Calculated properties

- ordered Ga₀.₅Al₀.₅Sb₀.₇₅As₀.₂₅ (space group Pm, #6): PET-OMAD-S (machine-learned potential) longitudinal wave speed cL in a polycrystal 4.348 km s⁻¹, polycrystalline transverse sound velocity 2.464 km s⁻¹, Debye temperature from elastic wave velocities 271.3 K
- SnS (space group Pnma, #62), (010) surface, slab thickness = 6.0 Å: DFT (LDA) valence band maximum below the vacuum level 5.2 eV [experiment: SnS (Pnma): ionisation energy = 4.71 eV (single crystal, 300 K, XPS)]
- GaAs (space group P6₃/mmc, #194), (11-20) surface, slab thickness = 5.6 Å: PET-OMat-S (machine-learned potential) surface energy γ 0.4 J/m^2 [experiment: GaAs (F-43m): surface energy = 0.87 J/m² ((110) face, fracture energy, fracture experiments)]
- Y4MgZnSe8 (space group F-43m): DFT (PBE) bulk modulus 53 GPa